Hf2 Ni1 Ru1 (space group #123), (110) surface, 9.1 Å film
functional: DFT-PBEsol
remark: doubtful: it includes the strain energy of another functional's geometry
surface energy γ: 2.19 J m⁻²

cubic RbBH4 (space group #216), (001) surface, 10.4 Å film
functional: DFT-HSE06
calculated minimum direct band gap: 6.709 eV

Pb4SeS3, sheet
functional: HSE06@PBE
ionization potential: 4.72 eV

In3GaAlP5 (space group R3m)
functional: SevenNet-0 (machine-learned potential)
elastic tensor component C44: 25.08 GPa
Poisson's ratio (Voigt–Reuss–Hill average): 0.308
Vickers hardness (empirical model): 4.209 GPa
longitudinal wave speed cL in a polycrystal: 4.944 km/s
polycrystalline transverse sound velocity: 2.606 km/s
ΘD (elastic): 300.2 K

ordered InCl0.5Br0.5 (space group #38)
functional: rev-vdW-DF2
lowest ω_opt(Γ) (< 0 if imaginary): 20.95 cm-1

Co1 Ni1 Si2, (010) film, about 12 Å thick (on the ordered crystal's own axes), with Pt for the outermost Co
functional: DFT-PBEsol
work function Φ: 4.72 eV

C3 Li2 Na1 (space group #44)
functional: DFT-r2SCAN
V/N: 14.4 Å^3/atom

Ge3 N4 (space group #159), carbon substituting for nitrogen (C_N) (site 3 of 4), 1 in 16
functional: r2SCAN+D3(BJ)
remark: doubtful: it includes the strain energy of another functional's geometry
ΔE_sub: 2.76 eV

ordered InGa0.5Al0.5O3 (space group #187), neutral aluminum-on-indium antisite defect (Al_In), 30-atom cell, from the pure elements
functional: PBEsol+D3(BJ)
remark: doubtful: it includes the strain energy of another functional's geometry
E_form: -3.06 eV

Fe6 Ge4 Li1 (space group #166), (0001) surface, 6.4 Å film
functional: DFT-PBEsol
surface energy γ: 1.76 J m⁻²

HfTiGe2Si2 (space group F222), Sn substituting for Si, 25% Sn
functional: DFT-PBE
N(E) within ~0.4 eV of EF: 0.359 states/eV per atom

6H-ZnS, (10-10) surface, 10.9 Å film
functional: DFT-PBEsol
ionization potential: 5.14 eV
experiment: ZnS (phase not stated): ionisation energy = 7.5 eV

Cd1 Mg2 S1 Se2 (space group #36)
functional: DFT-PBEsol
effective mass of electrons: 0.18 m_e

C49 TiSi2 (space group #63), (001) surface, 3.6 Å film
functional: PW91
N(E) within ~0.2 eV of EF: 0.712 states/eV per atom

scheelite-type KO4I, neutral potassium vacancy (V_K), 24-atom cell
functional: revPBE+D3(BJ)
net spin magnetic moment per cell: 1 μ_B
maximum local spin moment: 0.118 μ_B

Ga3 Sn1, (010) film, about 8 Å thick (on the ordered crystal's own axes), with Pb for the outermost Sn
functional: DFT-PBEsol
N(E) within ~0.2 eV of EF: 0.260 states/eV per atom